Q: What does DFT-HSE06 give for a P–P defect pair (P_Si–P_Si) in beta-trisilicon tetranitride [P63/m, #176] (charge -1, spin 1/2, about C1 symmetry, nucleus: N with 2 Si at 1.64 Å, 2.45 Å from the atom with the most spin) (remark: this charge is never the stable one)?
A: The PAW-sphere p spin population of the atom is 0.058 electrons.

Task: estimate the DFT-HSE06 result for a Si vacancy defect (Vac_Si) in alpha-quartz silicon(IV) oxide [P3221, #154] (charge -1, spin 1/2, about C1 symmetry, nucleus: O with 2 Si at 1.61 Å, 2.5 Å from the atom with the most spin) (remark: this charge is never the stable one).
Answer: PAW-sphere p spin population of the atom 0.036 electrons

Q: What does DFT-HSE06 give for an As-on-O substitution (As_O) in ZnO (zinc monoxide) (charge +1, spin 1, about C1 symmetry, nucleus: O with 4 Zn at 1.94 to 2.00 Å, 3.2 Å from the atom with the most spin)?
A: The PAW-sphere p spin population of the atom is 0.061 electrons.

Task: estimate the DFT-HSE06 result for a Si–vacancy defect pair (Si_Al–Vac_Al) in α-aluminum(III) oxide [R-3c, #167] (charge -1, spin 1/2, about C1 symmetry, nucleus: O with 3 Al at 1.77 to 1.84 Å, 2.7 Å from the atom with the most spin).
Answer: PAW-sphere p spin population of the atom 0.022 electrons

Q: What does DFT-HSE06 give for a Ge-on-N substitution (Ge_N) in AlN (aluminium nitride) (charge 0, spin 1/2, about C1 symmetry, nucleus: N with 4 Al at 1.88 to 1.91 Å, 3.14 Å from the atom with the most spin, mean of 2 alike)?
A: The PAW-sphere p spin population of the atom is 0.048 electrons.

Task: estimate the DFT-HSE06 result for a Si-on-Hf substitution (Si_Hf) in monoclinic hafnium(IV) oxide [P21/c, #14] (charge -1, spin 1/2, about C1 symmetry, nucleus: O with 1 Si at 1.67 Å and 2 Hf at 2.11 to 2.19 Å, 1.67 Å from the atom with the most spin).
Answer: PAW-sphere p spin population of the atom 0.036 electrons

Task: estimate the DFT-HSE06 result for Mg on Zn's site next to Zn on Ga's site in InGaZnO4 [P2/m] (Ga and Zn ordered in rows, charge 0, spin 1/2, about C1 symmetry, nucleus: O with 3 Zn at 1.98 to 1.99 Å and 1 Ga at 2.00 Å, 2.63 Å from the atom with the most spin).
Answer: PAW-sphere p spin population of the atom 0.068 electrons

Task: estimate the DFT-HSE06 result for a H–H defect pair (H_i–H_i) in MgO (magnesium monoxide) (charge -1, spin 1/2, about D2h symmetry, nucleus: O with 6 Mg at 2.05 to 2.19 Å and 1 H at 2.21 Å, 2.21 Å from the atom with the most spin, mean of 4 alike) (remark: this charge is never the stable one).
Answer: PAW-sphere p spin population of the atom 0.035 electrons